Within r²SCAN, monoclinic Ca2AsPO7 in Cm (remark: signs depend on the cell's orientation) is found to have a second-harmonic coefficient (d11) of 1.25 pm/V, a second-harmonic coefficient (d31) of 0.30 pm/V, a second-harmonic coefficient (d33) of -0.29 pm/V, a second-harmonic coefficient (d12) of -0.11 pm/V, a second-harmonic coefficient (d13) of -0.03 pm/V and a second-harmonic coefficient (d32) of 0.01 pm/V.
Within r²SCAN, hexagonal Mo2SeS3 in P-6m2 (remark: signs depend on the cell's orientation) is found to have a second-harmonic coefficient (d22) of 3.39 pm/V.
Zr2TiPt4Sb4 in I-42m was studied in r²SCAN (remark: signs depend on the cell's orientation), where its second-harmonic coefficient (d14) equals -114 pm/V.
Within r²SCAN, orthorhombic Mg3CrN4 in Pmn21 (remark: signs depend on the cell's orientation) is found to have a second-harmonic coefficient (d33) of -12.8 pm/V, a second-harmonic coefficient (d32) of 7.11 pm/V and a second-harmonic coefficient (d31) of 2.67 pm/V.
orthorhombic K3SbS4 was studied in r²SCAN (remark: signs depend on the cell's orientation), where its second-harmonic coefficient (d31) equals 11.8 pm/V, its second-harmonic coefficient (d32) equals -8.85 pm/V and its second-harmonic coefficient (d33) equals 1.74 pm/V.
tetragonal CdIn2Se4 in I-42m was studied in r²SCAN (remark: signs depend on the cell's orientation), where its second-harmonic coefficient (d14) equals -40.6 pm/V.
orthorhombic Li2SiO3 in Cmc21 was studied in r²SCAN (remark: signs depend on the cell's orientation), where its second-harmonic coefficient (d33) equals -0.67 pm/V, its second-harmonic coefficient (d32) equals 0.14 pm/V and its second-harmonic coefficient (d31) equals -0.07 pm/V.
Within r²SCAN, InAlSb2 in I-42d (remark: signs depend on the cell's orientation) is found to have a second-harmonic coefficient (d14) of 145 pm/V.
Within r²SCAN, trigonal MgZnSe2 in P3m1 (remark: signs depend on the cell's orientation) is found to have a second-harmonic coefficient (d22) of -8.35 pm/V, a second-harmonic coefficient (d33) of -7.10 pm/V and a second-harmonic coefficient (d31) of 4.36 pm/V.
Cd(BH4)2 in P42nm was studied in r²SCAN (remark: signs depend on the cell's orientation), where its second-harmonic coefficient (d33) equals 2.33 pm/V and its second-harmonic coefficient (d31) equals -0.28 pm/V.
monoclinic In3AsS3 in Cm was studied in r²SCAN (remark: signs depend on the cell's orientation), where its second-harmonic coefficient (d11) equals 38.3 pm/V, its second-harmonic coefficient (d32) equals -26.5 pm/V, its second-harmonic coefficient (d13) equals -17.9 pm/V, its second-harmonic coefficient (d31) equals 15.3 pm/V, its second-harmonic coefficient (d12) equals 9.02 pm/V and its second-harmonic coefficient (d33) equals 8.34 pm/V.
rhombohedral LaY2ScSe6 in R3 was studied in r²SCAN (remark: signs depend on the cell's orientation), where its second-harmonic coefficient (d22) equals -4.71 pm/V, its second-harmonic coefficient (d11) equals 4.50 pm/V, its second-harmonic coefficient (d31) equals -3.91 pm/V and its second-harmonic coefficient (d33) equals -3.18 pm/V.
Within r²SCAN, rhombohedral CaMgP2Se6 in R3 (remark: signs depend on the cell's orientation) is found to have a second-harmonic coefficient (d22) of -14.4 pm/V, a second-harmonic coefficient (d33) of 3.82 pm/V, a second-harmonic coefficient (d11) of -2.79 pm/V and a second-harmonic coefficient (d31) of -0.09 pm/V.
C6H6CaCl2N2O in Pc was studied in r²SCAN (remark: signs depend on the cell's orientation), where its second-harmonic coefficient (d33) equals 1.38 pm/V, its second-harmonic coefficient (d13) equals -0.39 pm/V, its second-harmonic coefficient (d12) equals 0.37 pm/V, its second-harmonic coefficient (d32) equals -0.28 pm/V, its second-harmonic coefficient (d11) equals -0.23 pm/V and its second-harmonic coefficient (d31) equals -0.05 pm/V.
Within r²SCAN, Cd2GeSiP4 in I-4 (remark: signs depend on the cell's orientation) is found to have a second-harmonic coefficient (d14) of 99.1 pm/V and a second-harmonic coefficient (d31) of -13.8 pm/V.
hexagonal YGaO3 in P63cm was studied in r²SCAN (remark: signs depend on the cell's orientation), where its second-harmonic coefficient (d33) equals 0.76 pm/V and its second-harmonic coefficient (d31) equals -0.46 pm/V.
Within r²SCAN, tetragonal Cd2TeSe in P-4m2 (remark: signs depend on the cell's orientation) is found to have a second-harmonic coefficient (d31) of 50.0 pm/V.
15R-ZnS was studied in r²SCAN (remark: signs depend on the cell's orientation), where its second-harmonic coefficient (d33) equals 11.3 pm/V, its second-harmonic coefficient (d31) equals -4.57 pm/V and its second-harmonic coefficient (d22) equals 1.59 pm/V.
Sr(OH)Cl in P63mc was studied in r²SCAN (remark: signs depend on the cell's orientation), where its second-harmonic coefficient (d33) equals 1.23 pm/V and its second-harmonic coefficient (d31) equals 0.20 pm/V.
Within r²SCAN, monoclinic MoO3 in Pc (remark: signs depend on the cell's orientation) is found to have a second-harmonic coefficient (d12) of -10.0 pm/V, a second-harmonic coefficient (d33) of -8.31 pm/V, a second-harmonic coefficient (d13) of -7.47 pm/V, a second-harmonic coefficient (d11) of -4.88 pm/V, a second-harmonic coefficient (d31) of 3.44 pm/V and a second-harmonic coefficient (d32) of -1.91 pm/V.
Within r²SCAN, tetragonal Al2SbP in P-4m2 (remark: signs depend on the cell's orientation) is found to have a second-harmonic coefficient (d31) of 30.0 pm/V.
Within r²SCAN, orthorhombic LaAs3O9 in C2221 (remark: signs depend on the cell's orientation) is found to have a second-harmonic coefficient (d14) of -0.65 pm/V.
Within r²SCAN, monoclinic Sr2Ga2SiO7 in P21 (remark: signs depend on the cell's orientation) is found to have a second-harmonic coefficient (d22) of 0.40 pm/V, a second-harmonic coefficient (d16) of 0.19 pm/V, a second-harmonic coefficient (d23) of -0.13 pm/V and a second-harmonic coefficient (d14) of 0.02 pm/V.
MgAlON in Pca21 was studied in r²SCAN (remark: signs depend on the cell's orientation), where its second-harmonic coefficient (d33) equals 2.94 pm/V, its second-harmonic coefficient (d32) equals -0.53 pm/V and its second-harmonic coefficient (d31) equals -0.28 pm/V.
monoclinic C4H6O7Sr in P21 was studied in r²SCAN (remark: signs depend on the cell's orientation), where its second-harmonic coefficient (d16) equals 0.44 pm/V, its second-harmonic coefficient (d22) equals -0.25 pm/V, its second-harmonic coefficient (d14) equals 0.16 pm/V and its second-harmonic coefficient (d23) equals -0.10 pm/V.
Within r²SCAN, rhombohedral CaLaNS in R3m (remark: signs depend on the cell's orientation) is found to have a second-harmonic coefficient (d22) of 8.59 pm/V, a second-harmonic coefficient (d31) of -6.49 pm/V and a second-harmonic coefficient (d33) of -1.41 pm/V.
Within r²SCAN, tetragonal YAgCr2O8 in I-4 (remark: signs depend on the cell's orientation) is found to have a second-harmonic coefficient (d31) of -20.9 pm/V and a second-harmonic coefficient (d14) of 1.46 pm/V.
orthorhombic Cd4OS3 in Pmn21 was studied in r²SCAN (remark: signs depend on the cell's orientation), where its second-harmonic coefficient (d33) equals 0.99 pm/V, its second-harmonic coefficient (d32) equals 0.10 pm/V and its second-harmonic coefficient (d31) equals -0.04 pm/V.
orthorhombic Sr2CdAs2 in Cmc21 was studied in r²SCAN (remark: signs depend on the cell's orientation), where its second-harmonic coefficient (d33) equals -23.9 pm/V, its second-harmonic coefficient (d31) equals 3.66 pm/V and its second-harmonic coefficient (d32) equals -3.29 pm/V.
orthorhombic LuY7O12 in I212121 was studied in r²SCAN (remark: signs depend on the cell's orientation), where its second-harmonic coefficient (d14) equals 0.14 pm/V.
Within r²SCAN, AgBi2SbS6 in R3 (remark: signs depend on the cell's orientation) is found to have a second-harmonic coefficient (d11) of 38.1 pm/V, a second-harmonic coefficient (d33) of -35.4 pm/V, a second-harmonic coefficient (d22) of -28.8 pm/V and a second-harmonic coefficient (d31) of 15.3 pm/V.
monoclinic Tl4GeS4 in Cc was studied in r²SCAN (remark: signs depend on the cell's orientation), where its second-harmonic coefficient (d11) equals 24.1 pm/V, its second-harmonic coefficient (d33) equals -9.57 pm/V, its second-harmonic coefficient (d32) equals 6.75 pm/V, its second-harmonic coefficient (d13) equals 4.19 pm/V, its second-harmonic coefficient (d31) equals -3.16 pm/V and its second-harmonic coefficient (d12) equals 1.38 pm/V.